Computed values

Formula	Symmetry	System	Functional	Remark	Substitution energy E$_{sub}$ [eV]
Ga$_{5}$InSr$_{3}$Ba$_{2}$	P$\bar{6}$m2, #187	Sc on the Sr site (Sc$_{\mathrm{Sr}}$) (14-fold site), 1 in every 12 substituted	r2SCAN+SOC	doubtful: it includes the strain energy of another functional's geometry	0.70
ZrGe$_{2}$N$_{4}$	R3m, #160	Fe on the Ge site (Fe$_{\mathrm{Ge}}$) (3-fold site), 1 in every 8 substituted	r2SCAN	-	1.19
Ti2NbHfO8	Pmm2	phosphorus replacing oxygen (site 8 of 8), 1 in 16	SevenNet-l3i5 (machine-learned potential)	-	5.65
delafossite AlCuO$_{2}$	R$\bar{3}$m, #166	Re on the Cu site (Re$_{\mathrm{Cu}}$), 1 in every 16 substituted	HSE06	-	3.68
Zn$_{2}$Hg$_{2}$CdS$_{5}$	R3m, #160	Al on the Cd site (Al$_{\mathrm{Cd}}$), 1 in every 4 substituted	PBEsol	-	-0.54
Y2CSe	P63/mmc	Si substituting for C, 1 in 8	HSE06	-	0.68
Ag$_{2}$ScSr	P4/mmm, #123	In on the Ag site (In$_{\mathrm{Ag}}$), 1 in every 16 substituted	r2SCAN	-	-0.68
Rh$_{2}$CaSi$_{2}$	I4/mmm, #139	Ga on the Si site (Ga$_{\mathrm{Si}}$), 1 in every 10 substituted	optB88-vdW	doubtful: it includes the strain energy of another functional's geometry	0.43
Rb$_{2}$TeBr$_{6}$	I4/m, #87	Se on the Br site (Se$_{\mathrm{Br}}$) (1-fold site), 1 in every 24 substituted	PBEsol	-	2.29
SiC2N4	Pn-3m	Cu substituting for Si, 1 in 4	r2SCAN	doubtful: it includes the strain energy of another functional's geometry	7.43
o-MAX AlMo$_{2}$TiC$_{2}$	-	Re on the Mo site (Re$_{\mathrm{Mo}}$), 1 in every 16 substituted	MACE-MPA-0 (machine-learned potential)	-	0.09
Zn$_{4}$Ag$_{5}$Au$_{2}$	C2/m, #12	Ni on the Zn site (Ni$_{\mathrm{Zn}}$) (next to 7 Ag, 2 Au and 3 Zn), 1 in every 12 substituted	SevenNet-l3i5 (machine-learned potential)	-	0.57